Calculated properties

SOGGA run on LaScIn (space group No. 129), Cd at the In position (Cd_In), 1 in 8 (remark: doubtful: it includes the strain energy of another functional's geometry) finished: substitutional energy = 0.67 eV
GGA-PBEsol run on SrMgPt2Si2 (space group P-3m1) finished: electronic DOS in a window of about ±0.4 eV centered on the Fermi energy = 0.400 states/eV per atom
HSE06 run on CoCu2(11-20) (space group No. 187), 4.9 Å film finished: electronic DOS in a window of about ±0.2 eV centered on the Fermi energy = 0.332 states/eV per atom, largest single-site spin moment (m_max) = 2.096 μB
HSE06 run on CuAg3Hg2Si2S8 (space group No. 1) finished: calculated bandgap energy = 1.68 eV